| Crystal | Case | Functional | Remark | Result |
|---|---|---|---|---|
| methyl-functionalized amorphous SiO2 representing SiOCH (Si-CH3 density 2.8 nm⁻², OH density 1.4 nm⁻²) after the surface reaction O-H* + MoF6 → O-MoF5* + HF | reaction MoF5* + H2 → MoHF4* + HF, 1.45 nm² surface unit cell | rev-vdW-DF2//r2SCAN+rVV10 | not checked against measurements; one patch of a glass that a learned potential made; the slab may have a lower form | activation barrier (from the adsorbed state) 1.61 eV; transition-state energy (relative to the separated reactants) 1.50 eV; reaction energy (from the separated reactants to the adsorbed products) 0.89 eV; reaction energy (from the separated reactants to the separated products) 1.36 eV; desorption energy of the gaseous product 0.47 eV |
| amorphous InGaZnO4 (a-InGaZnO4) | Zn atom (neighbours O at 1.97, 1.99, 2.01, 2.09 and 2.30 Å; nearest metal Ga at 2.95 Å; 2.18 Å from the defect) at interstitial H (charge +1; as a hydroxyl; nearest metals Zn at 2.2 Å, Zn at 2.4 Å, Zn at 2.7 Å, In at 2.7 Å and In at 2.9 Å) | LAK ΔSCF on r2SCAN geometries | not checked against measurements; a learned potential made the glass; without the cell's charged background, about 0.2 eV higher per unit of positive charge | core-level Zn 2p binding-energy shift (relative to its element's mean in the defect-free film) 0.13 eV |